| Compound | Symmetry | Case | Theory | Remark | Result |
|---|---|---|---|---|---|
| interstitial Na in amorphous Ta4N5 | - | inserted into the largest voids, then relaxed, average over sites | PBEsol on r²SCAN geometries | not checked against measurements; a learned potential made the glass; the glass settled further at some sites | E_sol (ref. bulk Na) 0.03 eV |
| amorphous Ta2O5 | - | one Ar atom, at one cell's lowest site, centred 2.51 Å from the nearest atom of the undisturbed glass, closest contact Ar to O 2.74 Å | r²SCAN on r²SCAN+rVV10 geometries | not checked against measurements; a learned potential made the glass | solution energy (relative to the free gas, negative if bound) 0.54 eV |
| Mo | Im-3m | interstitial Cl, most stable site, Cl next to 4 Mo, Cl taken from HCl with release of H2 | DFT-r2SCAN | not checked against measurements | energy of solution ΔE_sol (ZPE not included) 7.15 eV; ZPE-corrected solution energy 7.18 eV |
| nickel monoaluminide (NiAl) | No. 221 | Cl at a vacancy trap on the Ni sublattice, Cl coordinated by 8 Al and 6 Ni, vacancy formation energy included, Cl referenced to Cl2 gas and removed Ni to elemental Ni | r²SCAN+rVV10 on rescaled r²SCAN geometries | not checked against measurements | energy of solution ΔE_sol (ZPE not included) 3.59 eV; ZPE-corrected solution energy (ZPE from r2SCAN) 3.59 eV |
| interstitial Co in amorphous HfSiO4 | - | net charge +2, Fermi energy at midgap, cell average over ground-state sites | PBEsol on r²SCAN geometries | not checked against measurements; a learned potential made the glass | E_sol (ref. bulk Co) 2.20 eV; solution energy relative to a free Co atom -3.62 eV |
| tantalum disilicide (TaSi2) | No. 180 | Pt(Si) defect, chemical potentials bounded by the elemental phases or spontaneous vacancy formation, competing compounds not considered | optB86b-vdW on r²SCAN geometries | not checked against measurements | heat of solution of bulk platinum at the Ta-rich limit -0.29 eV; heat of solution of bulk platinum at the Si-rich limit 0.39 eV |
| Ni2Si | Pnma | H trapped at a vacancy of Si, H next to 5 Ni, including the vacancy's formation, H taken from H2 gas, removed Si referred to the pure element | DFT-r2SCAN | not checked against measurements | energy of solution ΔE_sol (ZPE not included) 1.89 eV; ZPE-corrected solution energy 1.89 eV |
| added Cu atom in a-SiBCN (8% H) | - | net charge +1, Fermi energy at midgap, cell average over ground-state sites | HSE06 on r²SCAN geometries | not checked against measurements; the glass is a bond-switching model; the guest binds to a flaw of the glass in some cells; the glass settled further in some cells | solution energy relative to a free Cu atom -2.74 eV |
| TiAl3 | I4/mmm | Mo on Ti's site | PBEsol on r²SCAN geometries | not checked against measurements | E_sol(Mo), μ_Mo = E_bulk(Mo), μ_Ti = E_bulk(Ti) 0.20 eV |
| Ta | P42/mnm | interstitial Ru | DFT-r2SCAN | not checked against measurements | dissolution energy of Ru, referenced to bulk Ru 2.00 eV |
| copper dialuminide (CuAl2) | No. 140 | Fe(Cu) defect, chemical potentials bounded by the elemental phases or spontaneous vacancy formation, competing compounds not considered | RPBE on r²SCAN geometries | not checked against measurements | heat of solution of bulk iron at the Cu-rich limit -0.14 eV; heat of solution of bulk iron at the Al-rich limit -0.60 eV |
| interstitial Ru in amorphous HfO2 | - | net charge +4, Fermi energy at midgap, cell average over ground-state sites | DD-PBE0 on r²SCAN geometries | not checked against measurements; a learned potential made the glass | solution energy relative to a free Ru atom -1.79 eV |
| Ni2Al3 | P-3m1 | H trapped at a vacancy of Al, the lowest of the inequivalent Al sites, H next to 1 Ni, including the vacancy's formation, H taken from H2 gas, removed Al referred to the pure element | RPBE on rescaled r²SCAN geometries | not checked against measurements | energy of solution ΔE_sol (ZPE not included) 2.60 eV; ZPE-corrected solution energy (ZPE from r2SCAN) 2.62 eV |
| interstitial Cu in amorphous MoN | - | inserted into the largest voids, then relaxed, average over sites | RPBE on r²SCAN geometries | not checked against measurements; a learned potential made the glass | E_sol (ref. bulk Cu) 1.11 eV |
| hydrogenated a-C containing 36 atom % H (C96H54 supercell) | - | one Kr atom, min.-energy site, 1 cell, d(center–nearest atom) = 2.34 Å in pristine glass, min. contact d(Kr···H) = 2.44 Å | r²SCAN on r²SCAN+rVV10 geometries | not checked against measurements; the glass is a bond-switching model | solution energy (relative to the free gas, negative if bound) 0.87 eV |
| Ni interstitial in carbon-doped oxide (SiCOH) with CH3:Si = 2:3 | - | net charge +2, Fermi energy at midgap, cell average over ground-state sites | HSE06 on r²SCAN geometries | not checked against measurements; the glass is a bond-switching model | solution energy relative to a free Ni atom -0.03 eV |
| amorphous HfO2 | - | one H2 molecule, at one cell's lowest site, centred 1.44 Å from the nearest atom of the undisturbed glass, closest contact H to O 1.88 Å | r²SCAN+rVV10 | not checked against measurements; a learned potential made the glass; bonds of the glass change; for the intact gas, which may also react with the glass | solution energy (relative to the free gas, negative if bound) 0.58 eV; ZPE term in the dissolution energy 0.19 eV |
| nickel monosilicide (NiSi) | No. 62 | P at a vacancy trap on the Si sublattice, P adjacent to 6 Ni and 2 Si, including the cost of creating the vacancy, PH3 as P source with H2 as by-product, elemental reservoir for the removed Si | RPBE on rescaled r²SCAN geometries | not checked against measurements | energy of solution ΔE_sol (ZPE not included) 0.39 eV; ZPE-corrected solution energy (ZPE from r2SCAN) 0.22 eV |
| hafnium(III) nitride (HfN) | No. 225 | Ni(Hf) defect | DFT-r2SCAN | not checked against measurements | E_sol(Ni), μ_Ni = E_bulk(Ni), μ_Hf = E_bulk(Hf) 2.85 eV |
| titanium disilicide (TiSi2) | No. 70 | Cl at a vacancy trap on the Si sublattice, Cl adjacent to 5 Ti and 9 Si, including the cost of creating the vacancy, HCl as Cl source with H2 as by-product, elemental reservoir for the removed Si | RPBE on rescaled r²SCAN geometries | not checked against measurements | energy of solution ΔE_sol (ZPE not included) 2.44 eV; ZPE-corrected solution energy (ZPE from r2SCAN) 2.43 eV |
| scandium trialuminide (Al3Sc) | No. 221 | Zn(Al) defect, chemical potentials bounded by the elemental phases or spontaneous vacancy formation, competing compounds not considered | RPBE on r²SCAN geometries | not checked against measurements | heat of solution of bulk zinc at the Al-rich limit 0.03 eV; heat of solution of bulk zinc at the Sc-rich limit -0.55 eV |
| interstitial Cu in amorphous Nb2O5 | - | net charge +2, Fermi energy at midgap, cell average over ground-state sites | HSE06 on r²SCAN geometries | not checked against measurements; a learned potential made the glass; the glass settled further in some cells | solution energy relative to a free Cu atom -4.21 eV |
| zirconium(III) nitride (ZrN) | No. 225 | Ti(Zr) defect | DFT-r2SCAN | not checked against measurements | E_sol(Ti), μ_Ti = E_bulk(Ti), μ_Zr = E_bulk(Zr) 0.40 eV |
| niobium subnitride (Nb2N) | No. 162 | Co(i) defect | PBEsol on r²SCAN geometries | not checked against measurements | dissolution energy of Co, referenced to bulk Co 3.30 eV |
| vitreous HfSiO4 | - | one H2O molecule, min.-energy site, 1 cell, d(center–nearest atom) = 2.52 Å in pristine glass, min. contact d(H···O) = 2.16 Å | PBE0-D3(BJ) on r²SCAN+rVV10 geometries | not checked against measurements; a learned potential made the glass; for the intact gas, which may also react with the glass | solution energy (relative to the free gas, negative if bound) -1.26 eV |
| vitreous InGaZnO4 | - | one H2 molecule, min.-energy site, 1 cell, d(center–nearest atom) = 2.14 Å in pristine glass, min. contact d(H···O) = 1.84 Å | PBE0-D3(BJ) on r²SCAN+rVV10 geometries | not checked against measurements; a learned potential made the glass; for the intact gas, which may also react with the glass; the energy may include a settling of the glass | solution energy (relative to the free gas, negative if bound) 0.34 eV |
| TiB2 | P6/mmm | Si on B's site, rich limits set by the pure elements or spontaneous vacancies, ignoring other compounds | optB86b-vdW on r²SCAN geometries | not checked against measurements; may not be converged with the cell's size | heat of solution of bulk silicon at the Ti-rich limit 1.43 eV; heat of solution of bulk silicon at the B-rich limit 3.07 eV |
| non-crystalline silicon oxycarbide containing 9 atom % C but no H (simulation cell Si42C10O64) | - | one Xe atom, min.-energy site, 1 cell, d(center–nearest atom) = 3.45 Å in pristine glass, min. contact d(Xe···O) = 3.46 Å | r²SCAN on r²SCAN+rVV10 geometries | not checked against measurements; the glass is a bond-switching model | solution energy (relative to the free gas, negative if bound) -0.07 eV |
| tantalum(IV) carbide (TaC) | No. 225 | Al(i) defect | PBEsol on r²SCAN geometries | not checked against measurements | dissolution energy of Al, referenced to bulk Al 8.24 eV |
| added Ba atom in a-SiCN:H (H content 39 at.%) | - | net charge +1, Fermi energy at midgap, cell average over ground-state sites | HSE06 on r²SCAN geometries | not checked against measurements; the glass is a bond-switching model; charge or spin leaves the guest in some cells; the glass settled further in some cells | solution energy relative to a free Ba atom -1.75 eV |
| cobalt metal (Co) | No. 225 | F(i) defect, ferromagnetic, most stable site, F taken from HF with release of H2 | PBEsol on rescaled RPBE geometries | not checked against measurements | energy of solution ΔE_sol (ZPE not included) 4.29 eV; dissolution energy with RPBE zero-point correction 4.26 eV |
| ScAl | Pm-3m | Cl trapped at a vacancy of Al, Cl next to 1 Al and 4 Sc, including the vacancy's formation, Cl taken from Cl2 gas, removed Al referred to the pure element | PBEsol on rescaled r²SCAN geometries | not checked against measurements | energy of solution ΔE_sol (ZPE not included) 0.18 eV; ZPE-corrected solution energy (ZPE from r2SCAN) 0.21 eV |